DFT results

Within r2SCAN, AgSn2P (space group R-3m) is found to have a shear modulus of 33 GPa and a Young's modulus of 84 GPa.
LaGeBO5 (lanthanum borogermanate) (space group P31) was studied in r2SCAN, where its shear modulus equals 65 GPa and its Young's modulus equals 170 GPa.
TiNi2Rh (space group P4/mmm) was studied in r2SCAN, where its shear modulus equals 113 GPa and its Young's modulus equals 290 GPa.
Within r2SCAN, Ba2YGaTe5 (space group Cmc21) is found to have a shear modulus of 15 GPa and a Young's modulus of 40 GPa.
Within r2SCAN, ScZrMnNi3 (space group R3m) is found to have a shear modulus of 76 GPa and a Young's modulus of 194 GPa.
Within r2SCAN, GaTi6N3 (space group P21/m) is found to have a shear modulus of 90 GPa and a Young's modulus of 230 GPa.
Th5AsS4 (space group Immm) was studied in PBEsol, where its shear modulus equals 41 GPa and its Young's modulus equals 112 GPa.
Within r2SCAN, MnRu5Ga4 (space group P4/mmm) is found to have a shear modulus of 111 GPa and a Young's modulus of 285 GPa.
YThPd2 (space group Pmc21) was studied in r2SCAN, where its shear modulus equals 24 GPa and its Young's modulus equals 68 GPa.
eta-Ti3Zn3O was studied in PBEsol, where its shear modulus equals 94 GPa and its Young's modulus equals 233 GPa.
Within r2SCAN, CoCu (space group R-3m) is found to have a shear modulus of 75 GPa and a Young's modulus of 198 GPa.
Within r2SCAN, Y5Ti3N8 (space group R-3m) is found to have a shear modulus of 145 GPa and a Young's modulus of 352 GPa.